Simulation summary

| Crystal | Case | Functional | Shortest bond from adsorbate C to surface Mo [Å] | Shortest bond from adsorbate H to surface Mo [Å] | Longest C-C bond length within the adsorbate [Å] | C-H bond length within the adsorbate [Å] |
|---|---|---|---|---|---|---|
| chd adsorbed on Mo(110) precovered with 2.3 (Cp) per nm² | 1.75 nm² cell, chd: 1,3-cyclohexadiene | rev-vdW-DF2 | 2.14 | 1.95 | 1.53 | 1.19 |